DFT results

formula  space group  case  method  result
Hf3Cu6Ga5  C2/m  neutral Hf vacancy (17-fold site), 28-atom cell, from the pure elements  DFT (PBEsol)  defect formation enthalpy ΔH$_{f}$ 3.06 eV
CsMo$_{3}$S$_{3}$  P6$_{3}$/m, No. 176  -  HISS+SOC  theoretical bandgap 0.00 eV